Simulation summary

* rearranged form of amorphous Al2O3 with F, then modified (O replaced by 2 F: 0.9 per nm²), recoil ejection of AlF from the surface, AlF (bridging ligands included) given a 27.5 eV kick normal to and out of the surface, 3 Al-O, 1 Al-F and 1 F-Al bonds to the surface, Al lying 3.95 Å below the top atom, 1.11 nm² lateral cell, 0 K, one MD run: r2SCAN molecular dynamics (remark: a learned potential made the glass) upward displacement of the AlF after 5.09 fs 0.54 angstrom, upward displacement of the AlF after 10.61 fs 1.07 angstrom, upward displacement of the AlF after 16.87 fs 1.57 angstrom, upward displacement of the AlF after 23.86 fs 2.02 angstrom, upward displacement of the AlF after 33.2 fs 2.52 angstrom, upward displacement of the AlF after 43.93 fs 3.03 angstrom